[r2SCAN+U] inverse trirutile Cr2MoO6, at 300 K: κL along a = 22 W m-1 K-1, lattice thermal conductivity κl in the b direction = 22 W m-1 K-1, c-axis lattice thermal conductivity = 24 W m-1 K-1
[HSE06 with spin–orbit coupling] trigonal SrAl2Ge2O8 (P-3, No. 147), mobile holes (h⁺) (remark: The holes are so heavy that they may hop rather than move in bands, which the calculation assumes): Seebeck coefficient α for a doping density of 1e+18/cm³ at 600 K = 812 μV K⁻¹, Seebeck coefficient α for a doping density of 1e+19/cm³ at 600 K = 614 μV K⁻¹, Seebeck coefficient α for a doping density of 1e+20/cm³ at 600 K = 415 μV K⁻¹, Seebeck coefficient α for a doping density of 1e+21/cm³ at 600 K = 216 μV K⁻¹
[DFT (r2SCAN)] orthorhombic YWN3 (Pmc2_1, No. 26): nonpolar reference energy per atom above the polar state = 110 meV per atom
[DFT (r2SCAN)] monoclinic InGa7N8 (Cm, No. 8): root-mean-square displacement of nitrogen atoms along a at 298 K = 0.064 angstrom, u_rms(N) along b at 298 K = 0.064 angstrom, rms displacement of N along c at 298 K = 0.064 angstrom